Computed values

tin(II) sulfide (SnS) [Fddd] was studied in r²SCAN+rVV10, where its calculated direct band gap with SOC equals 0.37 eV. Experimentally, SnS (orthorhombic, Pnma) has a smallest direct gap of 1.3 eV. Within r²SCAN+rVV10, FrAlPo2 [C2/c] is found to have a calculated direct band gap of 1.97 eV, a calculated band gap in the presence of spin-orbit coupling of 1.51 eV and a calculated direct band gap with SOC of 1.51 eV.